SiO2 on a 4H-SiC(11-20) substrate, O atom (bonded to 2 Si at 1.62 to 1.64 Å with an angle of 132°; 4.3 Å from the defect's centre; 5.4 Å into the amorphous SiO2 from the interface) at an O vacancy (charge +2; 4.0 Å into the amorphous SiO2 from the interface) in a stack by DFT-HSE06 (remark: one small model of the interface) => net charge on O from ground-state IAO population analysis -0.92 e
amorphous Al2O3 film on amorphous InGa3Zn2O8, O atom (bonded to 1 Ga at 1.87 Å, 1 Hf at 1.97 Å and 1 Zn at 2.01 Å; bonded to the added Hf; 1.4 Å into the amorphous InGa3Zn2O8 from the interface) at Hf on Ga's site with added H (charge +2; 2.5 Å into the amorphous InGa3Zn2O8 from the interface) in a stack by DFT-HSE06 (remark: one small model of the interface; includes a wider rearrangement of the stack) => net charge on O from ground-state IAO population analysis -0.87 e
amorphous Al2O3 film on amorphous Si3N4, O atom (bonded to 1 Si at 1.77 Å and 3 Al at 1.94 to 2.21 Å; 1.6 Å into the amorphous Al2O3 from the interface) in a stack by DFT-HSE06 (remark: one small model of the interface) => net charge on O from ground-state IAO population analysis -0.84 e
amorphous Al2O3 film on amorphous InGaZn4O7, O atom (bonded to 3 Al at 1.77 to 1.92 Å; 5.0 Å into the amorphous Al2O3 from the interface) in a stack by DFT-HSE06 (remark: one small model of the interface) => net charge on O from ground-state IAO population analysis -0.89 e